r2SCAN run on AlSc2Zr (P4/mmm) finished: basal-plane resistivity scaling figure of merit (ρ0λ) = 11.81 10⁻¹⁶ Ω m², ρλ figure of merit for c-axis transport = 23.06 10⁻¹⁶ Ω m²
HSEsol run on monoclinic LaNi (P2_1/m) finished: N(E) within ~0.4 eV of EF = 0.647 states/eV per atom
SevenNet-l3i5+D3(BJ) (machine-learned potential) run on Cu2InAlSe4 (I-4), +0.75% biaxial strain in the (001) plane finished: elastic strain energy = 0.478 meV per atom, average in-plane normal stress (+ tensile, − compressive) = 0.448 GPa
r2SCAN run on tetragonal GeSiZr4 (I422), biaxial ε∥ = -4.5%, (100) plane finished: cell volume per atom = 18.5 Å3/atom
r2SCAN run on Mg2Cd4S3Se3 (P3m1), +2% biaxial strain in the (0001) plane, other dimensions held finished: elastic strain energy = 7.835 meV per atom, average in-plane normal stress (+ tensile, − compressive) = 2.296 GPa
PBEsol run on Cs3H2F (Immm) (remark: without LO-TO splitting) finished: highest optical phonon frequency at Γ = 614 cm-1
HSE06 run on orthorhombic AlAuInSc (Pmmm), fixed ScInGaAl cell (remark: without LO-TO splitting) finished: highest optical phonon frequency at Γ = 284 cm-1
r2SCAN run on HfRu2P2 (I4/mmm) (remark: without LO-TO splitting) finished: highest optical phonon frequency at Γ = 549 cm-1
PBEsol run on hexagonal LaLuO3 (P-6m2) finished: formation energy per atom = -3.27 eV per atom
r2SCAN run on Lu2Pd2PBiO2 (P4mm) (remark: without LO-TO splitting) finished: highest optical phonon frequency at Γ = 545 cm-1
PET-OMAD-S (machine-learned potential) run on InGaTeS5 (P1) finished: bulk modulus B = 13 GPa
r2SCAN run on orthorhombic CuIr2Rh (Pmm2) finished: density = 16.93 g/cm3, avg. NN distance rNN = 2.639 Å, cell parameter a = 2.705 Å, unit-cell parameter b = 3.753 Å, unit-cell parameter c = 5.322 Å, mean distance between the copper site and the 12 closest atoms = 2.668 Å
rVV10 run on hexagonal HfSSe (P6_3mc) (remark: without LO-TO splitting) finished: highest optical phonon frequency at Γ = 299 cm-1
r2SCAN run on cubic AgAsCa (F-43m) finished: frequency of the lowest Γ-point optical mode (negative values denote imaginary frequencies) = 121.9 cm-1
EAM (force field) run on tetragonal CoMo2Ti3 (P4/mmm) finished: C44 = 91.18 GPa, polycrystalline Poisson's ratio ν (Hill average) = 0.308, aggregate compressional wave velocity VP = 5.957 km/s, transverse sound velocity vt of the polycrystalline aggregate = 3.136 km/s, Debye temperature from elastic constants = 415.6 K
PBEsol run on rhombohedral RbScTe2 (R-3m) (remark: without LO-TO splitting) finished: highest optical phonon frequency at Γ = 234 cm-1
r2SCAN run on TlMgYCl6 (P312) (remark: doubtful) finished: effective mass of electrons = 2.93 m₀
N12 run on tetragonal AgO2RbZn (I4mm) finished: formation energy per atom = -0.67 eV per atom
PBEsol run on trigonal BaCa2P2 (P-3m1), uniaxially strained by -1.5% along [11-20] finished: elastic strain energy = 1.095 meV per atom, longitudinal stress in uniaxial tension (+) or compression (−) = -0.781 GPa
r2SCAN run on tetragonal CuNb3Ru2 (P4/mmm) finished: ρλ figure of merit for c-axis transport = 11.12 10⁻¹⁶ Ω m²
PBEsol run on hexagonal BGa3N4 (P6_3mc) finished: cell volume per atom = 9.8 Å3/atom
PBEsol run on TiSiC2 (P63mc) finished: Debye temperature from elastic constants = 679.3 K
DSH run on Na3VS3Se (R3m) finished: calculated smallest direct gap = 5.701 eV
SCAN run on monoclinic AlInSe3 (C2/m), pressure: 6 GPa finished: calculated smallest direct gap = 0.988 eV
PBEsol run on trigonal C2GeSi2Sn (P3m1), [1-100], [11-20] shear strain component = +3.6% (remark: doubtful) finished: directionally averaged bare plasma frequency = 3.374 eV
Stillinger-Weber (force field) run on orthorhombic Cd2SSe2Zn (Imm2) (remark: without LO-TO splitting) finished: highest optical phonon frequency at Γ = 424 cm-1
PBEsol run on KAlSiO4 (I-4) finished: frequency of the lowest Γ-point optical mode (negative values denote imaginary frequencies) = 81.79 cm-1, orientationally averaged electronic relative permittivity εr,∞ = 2.372, n∞ (orientational average) = 1.540, birefringence Δn (ne − no) = -0.004 [experiment: KAlSiO4 (kaliophilite): refractive index 1.532 (at 589 nm, single tabulated index); KAlSiO4 (kalsilite, P63): size of the birefringence 0.005 (at 589 nm)]
MACE-MPA-0 (machine-learned potential) run on orthorhombic Ge3SiTa4Ti4 (Amm2) finished: formation energy per atom = -0.49 eV per atom
HSE06 run on rhombohedral MoTa4 (R-3m) finished: formation energy per atom = -0.09 eV per atom
PBE0+SOC run on monoclinic Ag2Na4O3Rb2S (Pm) (remark: doubtful: the cell and its end members may not have kept one structure) finished: mixing energy relative to RbNa2AgO2 and RbNa2AgS2 in the Pnnm structure = 16.40 meV per atom
HSE06 run on tetragonal RuSiY (P4/nmm) finished: N(E) within ~0.2 eV of EF = 0.496 states/eV per atom, Voigt–Reuss–Hill shear modulus = 69.57 GPa, E_Hill = 172.6 GPa, C11 = 244.9 GPa, C12 = 82.80 GPa, C13 = 62.11 GPa
SOGGA11 run on hexagonal AsLiSr (P6_3/mmc) finished: extinction coefficient at 193 nm = 1.984